Calculated properties

formula, symmetry, functional, mean atomic volume [Å3/atom]
CoNiAl4, P4/mmm, r²SCAN, 14.9
CuAgBi, P6_3mc, vdW-DF3-opt2, 21.0
Ba4Zn, I4/mmm, GGA-PBEsol, 47.1
Ga2AlNP2, Imm2, GGA-PBEsol, 16.6
PtFe2, Fm-3m, HSE, 17.2
HfPt2Cu, I4/mmm, HSE, 15.5
TlNbO3, R3m, HSE, 13.9
In5GaN6, C222, r²SCAN, 14.8